[PBEsol] Ni₂Ir₂Pt (I4/mmm), wavelength: 633, thickness: 10: average 400–700 nm optical absorption per particle volume for a small spherical nanoparticle in water = 9.6 μm² per μm³, average 700–1350 nm optical absorption per particle volume for a small spherical nanoparticle in water = 1.8 μm² per μm³, average interband ε_2 from 800 to 2500 nm = 100.9
[r2SCAN] TaMn₂ Laves phase: average 400–700 nm optical absorption per particle volume for a small spherical nanoparticle in water = 11.0 μm² per μm³
[PBEsol] ZrTaC₂ (R3̄m), wavelength: 633, thickness: 10: average 400–700 nm optical absorption per particle volume for a small spherical nanoparticle in water = 12.2 μm² per μm³, average 700–1350 nm optical absorption per particle volume for a small spherical nanoparticle in water = 12.6 μm² per μm³, average interband ε_2 from 800 to 2500 nm = 15.1
[r2SCAN] La₃ZnN₂ (P6₃/mmc), wavelength: 633, thickness: 10: average 400–700 nm optical absorption per particle volume for a small spherical nanoparticle in water = 17.0 μm² per μm³, average 700–1350 nm optical absorption per particle volume for a small spherical nanoparticle in water = 11.9 μm² per μm³, average interband ε_2 from 800 to 2500 nm = 17.4